SiH3CH3* → CH3* + SiH3* on silicon-terminated tetragonal WSi2(112) with 8.0 preadsorbed Cl/nm², supercell area of 1.24 nm² by optB88-vdW//rev-vdW-DF2 (remark: the same calculation in rev-vdW-DF2 missed its lab check on clean surfaces' barriers; the surface itself rearranges; the layer rearranges into a lower form than its reference; the layer has a lower arrangement that the search missed; counts from the reactant's rearranged layer; the top may be too high, as its layer is in a higher form than the reactant's; may include a further rebuilding of the surface; only an estimate, as no saddle converged) -> intrinsic activation energy of the surface step, from the adsorbed reactant 3.17 eV
Si3H8* → SiH3SiHSiH3* + H* on NbSi2(10-12), Si-terminated, 7.8 CH3O nm⁻² precoverage, supercell area of 1.53 nm² by RPBE//rev-vdW-DF2 (remark: the surface itself rearranges; an adsorbed state may be short-lived; it may split as it lands; the barrier may be too low, as DFT didn't follow the whole path; the reactant is unbound in this method, so this means little) -> intrinsic activation energy of the surface step, from the adsorbed reactant 2.53 eV
the reaction Ir(acac)3* → Ir(CH3C(O)CC(CH3)O)(acac)2* + H* on Ir(111) precovered with 3.1 C2H5 per nm², 1.61 nm² cell, acac: acetylacetonate by RPBE//rev-vdW-DF2 (remark: the barrier may be too high, as the path starts above the reactants' lowest state; the reactant is unbound in this method, so this means little) -> intrinsic activation energy of the surface step, from the adsorbed reactant 1.39 eV
loss of one I atom from adsorbed Al(CH2CHCH2)I to the surface, forming Al(CH2CHCH2)* and I*, on Al-terminated Ni2Al3(10-11) by r2SCAN+rVV10//rev-vdW-DF2 (remark: the same calculation in rev-vdW-DF2 missed its lab check) -> intrinsic activation energy of the surface step, from the adsorbed reactant 0.15 eV
the reaction SiF2N(CH3)2* → SiFN(CH3)2* + F* on Co/Si-terminated CoSi2(110) by r2SCAN+rVV10//rev-vdW-DF2 (remark: the same calculation in rev-vdW-DF2 missed its lab check; the top lies below the separated reactants or products) -> intrinsic activation energy of the surface step, from the adsorbed reactant 0.69 eV
AlH2Cl* dissociation to AlHCl* + H* on the RuAl(110) surface exposing both Al and Ru by rev-vdW-DF2 (remark: this method missed its lab check) -> intrinsic activation energy of the surface step, from the adsorbed reactant 0.02 eV, Ea,app (from the gas-phase reactant) -3.81 eV
the reaction cyclo[C(CH3)(Si)CHCHCHCH]* → (MeCp)* + Si* on Si-terminated HfSi(210) (axes b < c < a) by optB88-vdW//rev-vdW-DF2 (remark: the same calculation in rev-vdW-DF2 missed its lab check; the barrier may be too low, as DFT didn't follow the whole path) -> intrinsic activation energy of the surface step, from the adsorbed reactant 0.27 eV
bond-breaking step MoO2Cl2* → MoO2Cl* + chlorine adatom on molybdenum (110) with a preadsorbed CO density of 7.1 nm⁻², supercell area of 1.12 nm² by r2SCAN+rVV10//rev-vdW-DF2 (remark: the same calculation in rev-vdW-DF2 missed its lab check on clean surfaces' barriers; it may split as it lands) -> intrinsic activation energy of the surface step, from the adsorbed reactant 0.12 eV
the reaction Ru(C2H5)Cp(CO)2* → Ru(C2H5)Cp(CO)* + CO* on Ru(10-15) precovered with 8.9 O per nm², 1.69 nm² cell by RPBE//rev-vdW-DF2 (remark: the layer rearranges into a higher form than its reference, and a lower one may exist; the layer has a lower arrangement that the search missed; the barrier may be too high, as the path starts above the reactants' lowest state; the search may have missed a lower arrangement of the layer) -> intrinsic activation energy of the surface step, from the adsorbed reactant 0.62 eV
AlH(CH3)2* → AlH(CH3)* + CH3* step on an Al-terminated θ-CuAl2(001) slab carrying 2.2 co-adsorbed hfac per nm², 1.83 nm² cell, hfac: hexafluoroacetylacetonate by rev-vdW-DF2 (remark: this method missed its lab check on clean surfaces' barriers; the layer rearranges into a lower form than its reference; counts from the reactant's rearranged layer; the search may have missed a lower arrangement of the layer) -> intrinsic activation energy of the surface step, from the adsorbed reactant 0.28 eV
dissociation of adsorbed RhCl(CO)2 into adsorbed Rh(CO)2 and adsorbed Cl on Si-terminated MnP-type RhSi(011) (axes b < a < c) precovered with 12.6 Si atoms/nm², supercell area of 1.58 nm² by RPBE//rev-vdW-DF2 (remark: the surface itself rearranges; an adsorbed state may be short-lived; it may split as it lands; the saddle has no imaginary mode on a rigid slab; the search may have missed a lower arrangement of the layer; the saddle is mainly another motion than the bond's breaking) -> intrinsic activation energy of the surface step, from the adsorbed reactant 0.13 eV
the reaction Cu(CF2C(O)CHC(CF3)O)(cod)* → Cu(cod)* + CF2C(O)CHC(CF3)O* on Al/Cu-terminated η2-CuAl(001) (axes b < c < a), cod: 1,5-cyclooctadiene by rev-vdW-DF2 (remark: this method missed its lab check) -> intrinsic activation energy of the surface step, from the adsorbed reactant 0.33 eV
the reaction Rh(CH2CHCH2)(CO)2* → Rh(CH2CHCH2)(CO)* + CO* on Rh(211) precovered with 11.2 H per nm², 1.07 nm² cell by optB88-vdW//rev-vdW-DF2 (remark: the same calculation in rev-vdW-DF2 missed its lab check on clean surfaces' barriers) -> intrinsic activation energy of the surface step, from the adsorbed reactant 0.21 eV, Ea,app (from the gas-phase reactant) -2.90 eV
Ta(CH3)3Cl2* dissociation to Ta(CH3)3Cl* + Cl* over Al-precovered, Al-terminated Al3Ta(110) (17.2 adatoms/nm²), supercell area of 1.4 nm² by RPBE//rev-vdW-DF2 (remark: the reactant is unbound in this method, so this means little) -> intrinsic activation energy of the surface step, from the adsorbed reactant 0.70 eV
elementary step SiHBr2* + * → SiBr2* + H* on W(110) by RPBE//rev-vdW-DF2 (remark: a reactant or product has no intact minimum; further bonds break past the saddle) -> intrinsic activation energy of the surface step, from the adsorbed reactant 0.12 eV
the reaction Al(C2H5)3I* → Al(C2H5)3* + I* on Al-terminated D023-ZrAl3(110) by optB88-vdW//rev-vdW-DF2 (remark: the same calculation in rev-vdW-DF2 missed its lab check; only an estimate, as no saddle converged) -> intrinsic activation energy of the surface step, from the adsorbed reactant 0.68 eV